First-principles data

We ran r2SCAN ΔSCF on r2SCAN+rVV10 geometries on a surface Mo atom (bonded to H, O and 10 Mo; 1.2 Å below the adsorbate-free surface's top heavy atom; one of 2 alike) beside reacted SiHMe3 (split into C3H9Si (on O) and H (on Mo)) on Mo(110)-(2×1) with 0.5 ML of O in threefold hollow sites (adsorbed at a surface density of 0.89 × 10¹⁴ per cm²) (remark: its lab check passed, but had no case like this; other products may be lower) and found that its Mo 3d5/2 core-level binding energy (CLBE, Fermi-level reference, aligned to one measured peak) is 227.84 eV, its Mo 3d5/2 relative binding energy (substrate line set to zero) is -0.05 eV, its Mo 3d5/2 CLS in the initial-state approximation, relative to the substrate peak is 0.10 eV and its Mo 3d5/2 XPS shift due to final-state effects, measured from the substrate's own peak is -0.15 eV.